Computed values

crystal  symmetry  theory  calculated band gap [eV]
Hf$_2$GeSiSe$_2$  P$\bar{4}$m2  HSE06  0.00